crystal & space group & method & result \\
\hline
monoclinic Be₂Te₃Zn & Cc & AMSET without the carriers' screening of phonons (r²SCAN's bands fitted to HSE06's, with spin-orbit coupling) & Seebeck coefficient with 10¹⁹ electrons per cm³ at 900 K by AMSET -461 μV/K; rate at which polar phonons scatter electrons in the pure crystal at 900 K 92.3 per ps; share of polar phonons in the pure crystal's scattering of electrons at 900 K 84 %; conductivity with 10¹⁹ electrons per cm³ at 900 K by AMSET 42 S/cm \\
tetragonal ErNi₂P₂ & I4/mmm & phonons alone in r²SCAN, at 300 K & mean free path of electrons at 300 K in r2SCAN 9.9 nm \\